First-principles data

* triclinic Zr3Se2S4 (#2): r2SCAN+D3(BJ) harmonic mean of the directional hole effective masses 0.727 m₀
* rhombohedral PdCoGe4 (#166), at 10 GPa: rVV10 electronic density of states near the Fermi level (within about 0.2 eV) 0.373 states/eV per atom
* orthorhombic NiTaNbMo3 (#35): PET-OMat-S (machine-learned potential) lowest zone-centre optic mode frequency (negative when imaginary) 58.85 cm⁻¹
* BiRuO3 (R3c), +0.75% uniaxial strain along [0001]: PBE lattice constant a 5.786 Å, c 12.84 Å, calculated density 9.586 g cm⁻³, mean nearest-neighbour distance 2.130 Å, shortest O–neighbor distance in the first coordination shell 2.067 Å, maximum first-shell O–neighbour separation r_max 2.078 Å